First-principles data

ZrSn2S4Se2 (space group P3m1), at 1 GPa
functional: rVV10
volume: 24 Å³ per atom

CsKGaInCl6 (space group R3)
functional: optB88-vdW
volume: 30 Å³ per atom

Ta₃Ti₂CN₄ (space group P6̄m2, No. 187), on the lattice of Ta3V2CN4
functional: DFT (r2SCAN)
mean distance to the nearest neighbour: 2.157 Å
mean distance from the Ti site to its 6 nearest neighbours: 2.159 Å

AuAg2In (space group I4/mmm)
functional: DFT (r2SCAN)
formation energy: -0.1 eV per atom